* SrPdGa₃ (Cmcm), uniaxial strain ε = +2% along [100]: SevenNet-l3i5 (machine-learned potential) (remark: doubtful: it relaxed to a cell whose proportions differ from the given one's by over 8%) volume 21.1 Å³ per atom
* Y3VB7 (Cmcm): DFT-PBE formation energy -0.63 eV per atom
* Sn₄ZnS₅ (I4/mmm), 4.5 GPa: r²SCAN+rVV10 volume 21.8 Å³ per atom
* calcite-type InBO₃ (R-3c): DFT-PBEsol hole mass (harmonic mean over directions) 1.538 m_e
* ordered Cd₀.₅Zn₀.₅Se (P3m1): DFT-r2SCAN density 5.421 g/cm³, mean distance to the nearest neighbour 2.516 Å, lattice constant a 4.155 Å, lattice constant c 20.64 Å, mean distance from the Se site to its 4 nearest neighbours 2.559 Å
* HfS2, sheet: PET-MAD-S 1.6 (machine-learned potential) mean in-plane Young's modulus of the sheet 72.07 N/m
* K₂AuGaH₆ (Fm-3m), 3 GPa: DFT-PBE volume 11.6 Å³ per atom
* ordered Sc₀.₄In₀.₂Al₀.₄N (R-3m): DFT-r2SCAN mean electron effective mass 0.46 electron masses